DFT results

With r2SCAN+rVV10, we obtain for the reaction Co(HCOO)* + Cl* → Co vacancy + CoCl(HCOO)(g) at a top Co atom (originally bonded to 5 Cl) on CoCl2(10-14) (1.49 nm² cell) (remark: not checked against measurements) an energy cost of releasing the etch product from the surface into the gas phase of 2.91 eV.
Calculations on the reaction ZrI2* + 2 F* → Zr vacancy + ZrF2I2(g) at a top Zr atom (originally bonded to 6 F) on (100)-oriented β-ZrF₄ surface (1.54 nm² cell) with RPBE//r2SCAN+rVV10 (remark: not checked against measurements) yield an energy cost of releasing the etch product from the surface into the gas phase of -0.25 eV.
Calculations on the reaction Hf(OCH3)2* + 2 F* → Hf vacancy + HfF2(OCH3)2(g) at a top Hf atom (originally bonded to 5 F and 1 O) on amorphous HfO₂ with 6.7×10¹⁴ F atoms/cm² (1.19 nm² cell) with RPBE//r2SCAN+rVV10 (remark: not checked against measurements; one patch of a glass that a learned potential made; the surface is metastable, as it has a lower form) yield an energy cost of releasing the etch product from the surface into the gas phase of 1.73 eV.
Calculations on the reaction Mg(NMe3)* + 2 Cl* → Mg vacancy + MgCl2(NMe3)(g) at a top Mg atom (originally bonded to 5 Cl) on MgCl₂(10-14) (1.56 nm² cell) with HSE06-D3(BJ)//r2SCAN+rVV10 (remark: not checked against measurements) yield an energy cost of releasing the etch product from the surface into the gas phase of 3.21 eV.
With ωB97M-V//r2SCAN+rVV10, we obtain for the reaction GaCl* + 2 F* → Ga vacancy + GaF2Cl(g) at a top Ga atom (originally bonded to 5 F) on five-coordinate site of GaF₃(01-12) (2.01 nm² cell) (remark: not checked against measurements; a state may be metastable) an energy cost of releasing the etch product from the surface into the gas phase of 4.20 eV.
With ωB97M-V//r2SCAN+rVV10, we obtain for the reaction Hf(acac)* + 3 F* → HfF3(acac)(g) at the added Hf atom (originally bonded to 6 F) on HfF4(100) with one added HfF4 unit (1.52 nm² cell) (remark: not checked against measurements) an energy cost of releasing the etch product from the surface into the gas phase of 2.91 eV.
Calculations on the reaction Al* + 3 F* → Al vacancy + AlF3(g) at a top Al atom (originally bonded to 5 F) on α-AlF3(11-20) (1.39 nm² cell) with r2SCAN+rVV10 (remark: not checked against measurements) yield an energy cost of releasing the etch product from the surface into the gas phase of 4.28 eV.
Calculations on the reaction Zr(CF3COO)4* → Zr vacancy + Zr(CF3COO)4(g) at a top Zr atom (originally bonded to 6 F) on (100)-oriented β-ZrF₄ surface (1.54 nm² cell) with r2SCAN+rVV10 (remark: not checked against measurements; a state may be metastable) yield an energy cost of releasing the etch product from the surface into the gas phase of 4.55 eV.
With rev-vdW-DF2//r2SCAN+rVV10, we obtain for the reaction Zr(hfac)2* + 2 F* → Zr vacancy + ZrF2(hfac)2(g) at a top Zr atom (originally bonded to already come out onto the surface, 6.4 Å from its site, and has 6 F) on fluorinated (-111)-oriented slab of monoclinic ZrO₂ with 18.0 × 10¹⁴ fluorine atoms per cm² (in a rebuilt form of the surface, 1.33 nm² cell) (remark: not checked against measurements; crowded by its periodic images; the surface has many rebuilt forms, and lower ones may exist; the surface is metastable, as it has a lower form) an energy cost of releasing the etch product from the surface into the gas phase of 2.45 eV.
Calculations on the reaction Cu(CH3COO)* → Cu(CH3COO)(g) at the added Cu atom (originally bonded to 3 Cu) on adatom-bearing Cu(111) (1.37 nm² cell) with RPBE//r2SCAN+rVV10 (remark: not checked against measurements) yield an energy cost of releasing the etch product from the surface into the gas phase of 1.96 eV.
Calculations on the reaction La(hfac)* + 2 F* → La vacancy + LaF2(hfac)(g) at a top La atom (originally bonded to 9 F) on LaF₃(0001) (1.33 nm² cell) with RPBE//r2SCAN+rVV10 (remark: not checked against measurements) yield an energy cost of releasing the etch product from the surface into the gas phase of 2.11 eV.
Calculations on the reaction Cu(DME)* + 2 Cl* → Cu vacancy + CuCl2(DME)(g) (DME = 1,2-dimethoxyethane) at a top Cu atom (originally bonded to 4 Cl) on CuCl₂(001) (1.67 nm² cell) with HSE06-D3(BJ)//r2SCAN+rVV10 (remark: not checked against measurements; a lower magnetic state may exist; a state may be metastable; its electronic state is in doubt) yield an energy cost of releasing the etch product from the surface into the gas phase of 2.30 eV.
With rev-vdW-DF2//r2SCAN+rVV10, we obtain for the reaction YI* + 2 F* → Y vacancy + YF2I(g) at a top Y atom (originally bonded to 8 F) on YF3(010) (1.66 nm² cell) (remark: not checked against measurements) an energy cost of releasing the etch product from the surface into the gas phase of 5.46 eV.
Calculations on the reaction InCl2* + F* → In vacancy + InFCl2(g) at a top In atom (originally bonded to 3 O and 3 F) on fluorinated In₂O₃(111) surface of the bixbyite phase at a F coverage of 3.4 nm⁻² (1.78 nm² cell) with rev-vdW-DF2//r2SCAN+rVV10 (remark: not checked against measurements; a state may be metastable) yield an energy cost of releasing the etch product from the surface into the gas phase of 5.00 eV.
Calculations on the reaction Al(C2H5)3* → Al vacancy + Al(C2H5)3(g) at a top Al atom (originally bonded to 3 O and 3 F) on fluorinated α-Al2O3(0001), with 15.3 F per nm² (1.37 nm² cell) with ωB97M-V//r2SCAN+rVV10 (remark: not checked against measurements) yield an energy cost of releasing the etch product from the surface into the gas phase of 1.02 eV.
Calculations on the reaction La(OCH3)3* + 3 H* (on O) → La vacancy holding 3 H + La(OCH3)3(g) at a top La atom (originally bonded to 6 O) on pristine hexagonal La₂O₃(0001) (1.20 nm² cell) with rev-vdW-DF2//r2SCAN+rVV10 (remark: not checked against measurements) yield an energy cost of releasing the etch product from the surface into the gas phase of 4.14 eV.
With ωB97M-V//r2SCAN+rVV10, we obtain for the reaction Ti(hfac)* + 3 F* → Ti vacancy + TiF3(hfac)(g) at a top Ti atom (originally bonded to 4 O and 2 F) on fluorinated anatase TiO₂(101) at an F density of 10.3 per nm² (1.16 nm² cell) (remark: not checked against measurements) an energy cost of releasing the etch product from the surface into the gas phase of 3.55 eV.
With r2SCAN+rVV10, we obtain for the reaction Hf(CH3)* + 3 F* → Hf vacancy + HfF3(CH3)(g) at a top Hf atom (originally bonded to 6 F) on amorphous HfOF2 (1.39 nm² cell) (remark: not checked against measurements; one site of one small amorphous model) an energy cost of releasing the etch product from the surface into the gas phase of 2.83 eV.
Calculations on the reaction Ni(PMe3)* + 2 Cl* → NiCl2(PMe3)(g) at the added Ni atom (originally bonded to 4 Cl) on NiCl2(10-14) with one added NiCl2 unit (1.44 nm² cell) with HSE06-D3(BJ)//r2SCAN+rVV10 (remark: not checked against measurements; a structure isn't fully relaxed; another spin state is close in energy) yield an energy cost of releasing the etch product from the surface into the gas phase of 2.25 eV.
With HSE06-D3(BJ)//r2SCAN+rVV10, we obtain for the reaction In(Me2amd)* + 2 F* → In vacancy + InF2(Me2amd)(g) (Me2amd = N,N'-dimethylacetamidinate) at a top In atom (originally bonded to 6 F) on InF₃(01-12) (1.17 nm² cell) (remark: not checked against measurements) an energy cost of releasing the etch product from the surface into the gas phase of 4.85 eV.
With r2SCAN+rVV10, we obtain for the reaction Zn(NMe3)* + 2 Cl* → Zn vacancy + ZnCl2(NMe3)(g) at a top Zn atom (originally bonded to 4 Cl) on δ-ZnCl2(100) (1.82 nm² cell) (remark: not checked against measurements) an energy cost of releasing the etch product from the surface into the gas phase of 2.34 eV.
Calculations on the reaction AlH2* + F* → Al vacancy + AlH2F(g) at a top Al atom (originally bonded to 4 F and 2 O) on amorphous AlOF (in a rebuilt form of the surface, 1.39 nm² cell) with HSE06-D3(BJ)//r2SCAN+rVV10 (remark: not checked against measurements; a state may be metastable; one site of one small amorphous model) yield an energy cost of releasing the etch product from the surface into the gas phase of 4.62 eV.
Calculations on the reaction Zn(hfac)2* + 2 H* (on O) → Zn vacancy holding 2 H + Zn(hfac)2(g) at a top Zn atom (originally bonded to 3 O) on clean w-ZnO(10-10) (1.34 nm² cell) with ωB97M-V//r2SCAN+rVV10 (remark: not checked against measurements; a state may be metastable; a structure isn't fully relaxed; crowded by its periodic images) yield an energy cost of releasing the etch product from the surface into the gas phase of 3.36 eV.
With RPBE//r2SCAN+rVV10, we obtain for the reaction GaH* + 2 F* → Ga vacancy + GaHF2(g) at a top Ga atom (originally bonded to 3 F and 2 O) on fluorinated β-Ga2O3(010), with 11.6 F per nm² (1.37 nm² cell) (remark: not checked against measurements; a state may be metastable; the surface is metastable, as it has a lower form) an energy cost of releasing the etch product from the surface into the gas phase of 2.27 eV.